DFT results

Formula & Symmetry & Case & Functional & Result \\
\hline
MnFe2 & Fmmm & (001) surface, 6.0 Å film & DFT-r2SCAN & net magnetic moment 1.99 μB per atom \\
trigonal Cd$_{8}$SeTe$_{7}$ & P3m1 & Se-site As (AsSe), substitution level 1/4 & DFT-r2SCAN & lattice constant a 4.590 Å; lattice constant c 30.17 Å; mean distance from the doped site to its 4 nearest neighbours 2.620 Å; change in volume per atom -0.134 % \\
La2AuCu4Si3 & C222 & Sb substituting for Si (4-fold site), 1 in 9 & WC & density of states within about 0.4 eV of the Fermi level 0.432 states/eV per atom \\
monoclinic Y$_{3}$Fe$_{2}$Ge$_{7}$ & P2/m & neutral Ge vacancy defect (VGe) (site 2 of 4), pure-element reservoirs, 24-atom supercell & DFT-r2SCAN & formation energy 1.91 eV \\